F6 Ge1 K2 V1 (P-1)
functional: hybrid DFT (HSE06)
computed Eg^dir: 3.59 eV

F3 Ir1 (Fd-3m)
functional: hybrid DFT (HSE06)
computed Eg^dir: 3.51 eV
computed Eg (with SOC): 3.11 eV
computed lowest direct bandgap including spin-orbit interaction: 3.11 eV

Al7 Te10 (R32)
functional: hybrid DFT (HSE06)
computed Eg^dir: 2.16 eV
computed Eg (with SOC): 2.02 eV
computed lowest direct bandgap including spin-orbit interaction: 2.05 eV

Rb3 S3 Sn1 (C2/m)
functional: r²SCAN+rVV10
computed Eg^dir: 2.59 eV
computed Eg (with SOC): 2.56 eV